First-principles data

Within DFT (r2SCAN), VNi2Bi in P63/mmc is found to have a bulk modulus of 127 GPa.

Cu4ErGe4Y3 in P-3m1 was studied in r2SCAN+rVV10, where its bulk modulus equals 99 GPa.

Within r2SCAN+U, O12SiV5 in P2/m is found to have a bulk modulus of 270 GPa.

Fe3HfNbRh in P6_3mc was studied in DFT (r2SCAN), where its bulk modulus equals 173 GPa.

Within DFT (r2SCAN), Nb2O3 (niobium sesquioxide) in R-3 is found to have a bulk modulus of 155 GPa.

Within DFT-LDA, ordered In0.5Ga0.5Te in I4/mcm is found to have a bulk modulus of 33 GPa.

Within r2SCAN+U, Ti2O3 (titanium sesquioxide) in C2/m is found to have a bulk modulus of 181 GPa. In the lab, Ti2O3 (R-3c) shows a bulk modulus of 208 GPa.

Fe2Ru4TiV in P4/mmm was studied in DFT (r2SCAN), where its bulk modulus equals 239 GPa.